DFT results

## amorphous SiO2 with 4.1 OH per nm², tricarbonyl(trimethylenemethane)ruthenium adsorbed on a full inhibitor layer of (3-aminopropyl)triethoxysilane (bound by APTES + H* → SiC7H18NO2* + C2H6O; 1.4 per nm²), 1.45 nm² cell, gas at 10 Pa
transition-state theory on HSE06-D3(BJ)//r²SCAN+rVV10 results
remark: not checked against measurements; one patch of a glass that a learned potential made; the slab has a lower form; with estimated vibrations
log10 of the equilibrium fractional coverage by the intact molecule, ignoring reactions (250 °C): -8.3